{"formula": "orthorhombic Pca2_1 Hf0.5Zr0.5O2 with Al and Sc on 6.25% and 6.25% of the cation sites and compensating V_O on 3.12% of the O sites", "case": "stress-free, one quasi-random Hf14Zr14Al2Sc2O62 cell, uniform polarization reversal through the tetragonal structure", "xc": "r2SCAN+rVV10", "remark": "a more distorted form of the stress-free polar phase is lower", "V‡ per cation site [Å^3]": 33.21, "calculated band gap (at the transition state) [eV]": 4.04}
{"formula": "Ti-substituted Pca2₁ HfO2, 6.25% of cation sites", "case": "(001) film at +1% biaxial strain, one quasi-random Hf30Ti2O64 cell", "xc": "r2SCAN+rVV10", "crystal volume per cation-sublattice site [Å^3]": 33.31, "d_polar, anion average, referenced to fluorite sites [Å]": 0.269, "mean biaxial stress (tension positive) [GPa]": 4.3}
{"formula": "wurtzite Al0.67Sc0.33N doped with 2.08% Lu on the cation sites", "case": "stress-free, one quasi-random Al31Sc16LuN48 cell", "xc": "r2SCAN+rVV10", "crystal volume per cation-sublattice site [Å^3]": 23.22, "c/a lattice parameter ratio": 1.526, "average internal cell parameter u, in units of c": 0.3961}
{"formula": "Hf0.5Zr0.5O2 in the tetragonal P42/nmc phase with 6.25% lanthanum and 6.25% tantalum substitution on the cation sublattice", "case": "stress-free, one quasi-random Hf14Zr14La2Ta2O64 cell", "xc": "r2SCAN+rVV10", "crystal volume per cation-sublattice site [Å^3]": 33.96}
{"formula": "t-HfO2 (space group P42/nmc) with 6.25% Mo on the cation sublattice and 3.12% compensating cation vacancies per cation site", "case": "stress-free, one quasi-random Hf29Mo2O64 cell", "xc": "r2SCAN+rVV10", "remark": "the tetragonal cell is distorted, and is tetragonal only on average", "crystal volume per cation-sublattice site [Å^3]": 33.21}
{"formula": "polar Pca2₁ ZrO2 with cation-site fractions of 12.5% La and 12.5% Nb", "case": "stress-free, one quasi-random Zr24La4Nb4O64 cell", "xc": "r2SCAN+rVV10", "remark": "the polar phase is strongly distorted", "crystal volume per cation-sublattice site [Å^3]": 35.57, "d_polar, anion average, referenced to fluorite sites [Å]": 0.159}
{"formula": "polar orthorhombic (Pca21) HfO2 with Si on 6.25% of the cation sites and uncompensated vacancies on 3.12% of the O sites", "case": "stress-free, one quasi-random Hf30Si2O62 cell, uniform polarization reversal with the polar and spacer layers swapping roles", "xc": "r2SCAN+rVV10", "V‡ per cation site [Å^3]": 32.70, "calculated band gap (at the transition state) [eV]": 1.88}
{"formula": "Ti-substituted Pca2₁ ZrO2, 6.25% of cation sites", "case": "(001) film at +1% biaxial strain, one quasi-random Zr30Ti2O64 cell", "xc": "r2SCAN+rVV10", "crystal volume per cation-sublattice site [Å^3]": 34.13, "d_polar, anion average, referenced to fluorite sites [Å]": 0.258, "mean biaxial stress (tension positive) [GPa]": 3.7}
{"formula": "Si-doped wurtzite GaN with Si on 18.8% of cation sites and charge-compensating vacancies on 6.25% of cation sites", "case": "stress-free, one quasi-random Ga36Si9N48 cell", "xc": "r2SCAN+rVV10", "crystal volume per cation-sublattice site [Å^3]": 21.61, "c/a lattice parameter ratio": 1.631, "average internal cell parameter u, in units of c": 0.3770}
{"formula": "wurtzite AlN co-doped with Zn (8.33% of cation sites) and Ti (8.33% of cation sites)", "case": "(0001) film at +2% biaxial strain, one quasi-random Al40Zn4Ti4N48 cell", "xc": "r2SCAN+rVV10", "crystal volume per cation-sublattice site [Å^3]": 21.79, "c/a lattice parameter ratio": 1.536, "average internal cell parameter u, in units of c": 0.3904, "mean biaxial stress (tension positive) [GPa]": 8.0}
{"formula": "Al-substituted polar orthorhombic ZrO2 with Al on 6.25% of cation sites and 1.56% of the O sites vacant to compensate it", "case": "stress-free, one quasi-random Zr30Al2O63 cell, uniform polarization reversal with the polar and spacer layers swapping roles", "xc": "r2SCAN+rVV10", "V‡ per cation site [Å^3]": 33.71, "calculated band gap (at the transition state) [eV]": 4.03}
{"formula": "Ga-doped tetragonal (P42/nmc) ZrO2 with Ga on 6.25% of cation sites and compensating vacancies on 1.56% of O sites", "case": "clamped to the polar phase's (001) plane at +1% biaxial strain, in its own lowest orientation, one quasi-random Zr30Ga2O63 cell", "xc": "r2SCAN+rVV10", "remark": "the tetragonal cell is distorted, and is tetragonal only on average", "crystal volume per cation-sublattice site [Å^3]": 34.19, "mean biaxial stress (tension positive) [GPa]": 4.0}
{"formula": "P42/nmc tetragonal modification of ZrO2", "case": "clamped to the polar phase's (001) plane at -2% biaxial strain, in its own lowest orientation", "xc": "r2SCAN+rVV10", "crystal volume per cation-sublattice site [Å^3]": 32.80, "mean biaxial stress (tension positive) [GPa]": -7.9}
{"formula": "wurtzite AlN with Mg on 8.33% of the cation sites and Si on 8.33% of the cation sites", "case": "(0001) film at +2% biaxial strain, one quasi-random Al40Mg4Si4N48 cell", "xc": "r2SCAN+rVV10", "crystal volume per cation-sublattice site [Å^3]": 21.43, "c/a lattice parameter ratio": 1.551, "average internal cell parameter u, in units of c": 0.3874, "mean biaxial stress (tension positive) [GPa]": 8.5}
{"formula": "wurtzite Al0.75Sc0.25N co-doped with Zn (4.17% of cation sites) and Zr (4.17% of cation sites)", "case": "stress-free, one quasi-random Al32Sc12Zr2Zn2N48 cell", "xc": "r2SCAN+rVV10", "crystal volume per cation-sublattice site [Å^3]": 22.94, "c/a lattice parameter ratio": 1.543, "average internal cell parameter u, in units of c": 0.3925}
{"formula": "Al0.75Sc0.25N constrained to the flat-layered hexagonal structure and containing 12.5% Ca on a cation basis plus compensating V_N on 4.17% of the N sublattice", "case": "stress-free, one quasi-random Al30Sc12Ca6N46 cell", "xc": "r2SCAN+rVV10", "remark": "an electronic state is unsure", "crystal volume per cation-sublattice site [Å^3]": 22.76, "c/a lattice parameter ratio": 1.240}